First-principles data

* (201) pyrite-type SiN$_2$ surface, terminated by N over N and 2 Si, from the bulk band edges: r2SCAN E$_{vac}$ − E$_{CBM}$ 1.2 eV
* NaAlF4 [Cmcm], (010) surface, ending in Na over 2 F, from the bulk band edges: r2SCAN E$_{vac}$ − E$_{CBM}$ 0.7 eV